DFT results

We ran transition-state theory on rev-vdW-DF2//r2SCAN+rVV10 on the reaction O-H* + Ru(PhEt)(Et-chd) → O-Ru(PhEt)(Et-chd·H)* (Ru(PhEt)(Et-chd) = (1-ethyl-1,4-cyclohexadiene)(ethylbenzene)ruthenium) at a full inhibitor layer of acetic acid (bound by AcOH + OH* → C2H3O2* + H2O; 0.7 per nm²) on methylated amorphous SiO2 with 2.8 Si-CH3/nm² and 1.4 OH/nm² (model of SiOCH) (in-plane cell area 1.45 nm², pressure of the gas 10 Pa) (remark: not checked against measurements; crowded by its periodic images; one patch of a glass that a learned potential made; the product can fall back, so it assumes a further step that takes 1 s; the slab may have a lower form; with estimated vibrations) and found that its log10 of the site-normalized net reaction rate in s⁻¹ at 150 °C, with competing channels neglected is -21.1, its log10 of the site-normalized net reaction rate in s⁻¹ at 250 °C, with competing channels neglected is -20.2 and its log10 of the site-normalized net reaction rate in s⁻¹ at 350 °C, with competing channels neglected is -19.5.
We ran transition-state theory on HSE06-D3(BJ)//r2SCAN+rVV10 on the reaction N-H* + MoCl5 → N-MoCl4* + HCl at a full inhibitor layer of octylphosphonic acid (bound by OctPO3H2 + NH2* → PC8H18O3* + NH3; 4.3 per nm²), less one molecule per cell, on amorphous Si3N4 with 4.3 NH2 and 4.3 NH per nm² (1.16 nm² cell, gas at 10 Pa) (remark: not checked against measurements; a higher saddle may lie on the way; from a constrained structure, not a true saddle; its edge-sharing tetrahedra may be unusually reactive; one patch of a glass that a learned potential made; the reference layer relaxed to a lower form; the slab has a lower form; with estimated vibrations) and found that its log10 of the site-normalized net reaction rate in s⁻¹ at 250 °C, with competing channels neglected is -29.6, its log10 of the site-normalized net reaction rate in s⁻¹ at 400 °C, with competing channels neglected is -23.5 and its log10 of the site-normalized net reaction rate in s⁻¹ at 550 °C, with competing channels neglected is -19.6.
We ran transition-state theory on rev-vdW-DF2//r2SCAN+rVV10 on the reaction Hf(NMe2)4 → C8H23HfN4* + H* (by C-H scission; Hf(NMe2)4 = tetrakis(dimethylamido)hafnium) at a full inhibitor layer of 3-hexyne (bound by hexyne → C6H9* + ½ H2; 2.7 per nm²), less one molecule per cell, on pristine Cu(111) (in-plane cell area 1.48 nm², pressure of the gas 10 Pa) (remark: not checked against measurements; an unconfirmed saddle; assumes that the H is carried off; the inhibitors move aside, over an unknown barrier; with estimated vibrations) and found that its log10 of the site-normalized net reaction rate in s⁻¹ at 150 °C, with competing channels neglected is -9.9, its log10 of the site-normalized net reaction rate in s⁻¹ at 250 °C, with competing channels neglected is -9.1 and its log10 of the site-normalized net reaction rate in s⁻¹ at 350 °C, with competing channels neglected is -8.4.
When the reaction O-[C4H12NSi]* + HfCl4 → O-HfCl3* + [C4H12NSi]Cl at a full inhibitor layer of bis(dimethylamino)dimethylsilane (bound by SiMe2(NMe2)2 + H* → SiC4H12N* + C2H7N; 1.8 per nm²) on OH-terminated amorphous Al2O3 (7.2 OH nm⁻²) (in-plane cell area 1.11 nm², pressure of the gas 10 Pa) is calculated with transition-state theory on optB88-vdW//r2SCAN+rVV10 (remark: not checked against measurements; an unconfirmed saddle; one patch of a glass that a learned potential made; the separated products may be too high; the slab has a lower form; with estimated vibrations), the log10 of the site-normalized net reaction rate in s⁻¹ at 150 °C, with competing channels neglected is -10.8, the log10 of the site-normalized net reaction rate in s⁻¹ at 250 °C, with competing channels neglected is -9.0 and the log10 of the site-normalized net reaction rate in s⁻¹ at 350 °C, with competing channels neglected is -7.8.
We ran transition-state theory on r2SCAN+rVV10 on the reaction Hf(NMe2)4 → Hf(NMe2)3* + NMe2* (Hf(NMe2)4 = tetrakis(dimethylamido)hafnium) at a full inhibitor layer of pyridine (bound by pyridine → C5H4N* + ½ H2; 4.7 per nm²), less one molecule per cell, on bare W(110) (1.48 nm² cell, gas at 10 Pa) (remark: not checked against measurements; the inhibitors move aside, over an unknown barrier; the product can fall back, so it assumes a further step that takes 1 s; with estimated vibrations) and found that its log10 of the site-normalized net reaction rate in s⁻¹ at 150 °C, with competing channels neglected is -24.7, its log10 of the site-normalized net reaction rate in s⁻¹ at 250 °C, with competing channels neglected is -21.4 and its log10 of the site-normalized net reaction rate in s⁻¹ at 350 °C, with competing channels neglected is -20.3.
We ran transition-state theory on r2SCAN+rVV10 on the reaction Ru(dmbd)(CO)3 → Ru(dmbd)(CO)2* + CO* (Ru(dmbd)(CO)3 = tricarbonyl(2,3-dimethylbutadiene)ruthenium) at a full inhibitor layer of butanethiol (bound by BuSH → C4H9S* + ½ H2; 5.6 per nm²) on TiN (100), bare (in-plane cell area 1.78 nm², pressure of the gas 10 Pa) (remark: not checked against measurements; from a constrained structure, not a true saddle; its electronic state is in doubt; the final products' energy is unknown; the inhibitors move aside, over an unknown barrier; the reference layer relaxed to a lower form; with estimated vibrations) and found that its log10 of the site-normalized net reaction rate in s⁻¹ at 150 °C, with competing channels neglected is -70.0, its log10 of the site-normalized net reaction rate in s⁻¹ at 250 °C, with competing channels neglected is -57.2 and its log10 of the site-normalized net reaction rate in s⁻¹ at 350 °C, with competing channels neglected is -48.4.
When the reaction HfCp(NMe2)3 → Hf(C5H5)(NMe2)2* + NMe2* (HfCp(NMe2)3 = (cyclopentadienyl)tris(dimethylamido)hafnium) at a full inhibitor layer of butylamine (bound by BuNH2 → C4H10N* + ½ H2; 2.5 per nm²) on pristine Ru(0001) (in-plane cell area 1.57 nm², pressure of the gas 10 Pa) is calculated with transition-state theory on rev-vdW-DF2//r2SCAN+rVV10 (remark: not checked against measurements; an unconfirmed saddle; the inhibitors move aside, over an unknown barrier; the product can fall back, so it assumes a further step that takes 1 s; with estimated vibrations), the log10 of the site-normalized net reaction rate in s⁻¹ at 150 °C, with competing channels neglected is -26.2, the log10 of the site-normalized net reaction rate in s⁻¹ at 250 °C, with competing channels neglected is -22.9 and the log10 of the site-normalized net reaction rate in s⁻¹ at 350 °C, with competing channels neglected is -22.2.
We ran transition-state theory on r2SCAN+rVV10 on the reaction [C4H7O2]* + HfCp(NMe2)3 → NMe2* + [C4H7O2]Hf(C5H5)(NMe2)2* (HfCp(NMe2)3 = (cyclopentadienyl)tris(dimethylamido)hafnium) at a full inhibitor layer of butanoic acid (bound by nPrCOOH + OH* → C4H7O2* + H2O; 5.0 per nm²), less one molecule per cell, on OH-terminated amorphous HfO2 (6.7 OH nm⁻²) (in-plane cell area 1.19 nm², pressure of the gas 10 Pa) (remark: not checked against measurements; from a constrained structure, not a true saddle; one patch of a glass that a learned potential made; the final products' energy is unknown; with estimated vibrations) and found that its log10 of the site-normalized net reaction rate in s⁻¹ at 150 °C, with competing channels neglected is -42.7, its log10 of the site-normalized net reaction rate in s⁻¹ at 250 °C, with competing channels neglected is -35.4 and its log10 of the site-normalized net reaction rate in s⁻¹ at 350 °C, with competing channels neglected is -30.5.